Simulation summary

We ran r2SCAN+rVV10 on a free-standing (001) film of 6 cation layers cut from polar orthorhombic (Pca21) Hf0.5Zr0.5O2 (polar axis c, Hf and Zr in alternate planes, at +3% biaxial strain, bare, faces named by its polarization as cut) (remark: not checked against measurements; the film left that phase as it relaxed, and what it became depends on the search; the k-mesh can miss a band edge) and found that its ionization potential of the positively poled surface is 7.60 eV, its ionisation energy at the polarisation's negative face is 7.59 eV, its electron affinity (EA) on the face with positive polarisation charge is 3.64 eV, its EA (negative polar face) is 3.64 eV and its calculated energy band gap (counting any surface states) is 4.0 eV. When a freestanding ZrO2 membrane with (-111) faces and 5 cation layers, derived from the monoclinic P21/c polymorph (at -3% biaxial strain, bare) is calculated with r2SCAN+rVV10 (remark: the same calculation in HSE06 missed its lab check; the k-mesh can miss a band edge), the ionisation potential from the bulk valence band maximum averaged over the two faces is 7.50 eV. We ran r2SCAN+rVV10 on a freestanding HfO2 membrane with (100) faces and 6 cation layers, derived from the monoclinic P21/c polymorph (with 2 × (O replaced by NH) on each face per 27 Å² cell) (remark: not checked against measurements; sensitive to the arrangement of H; the k-mesh can miss a band edge) and found that its E_vac − E_VBM averaged over both surfaces is 5.79 eV, its E_ea averaged over the two sides is 1.79 eV and its calculated energy band gap (counting any surface states) is 4.0 eV.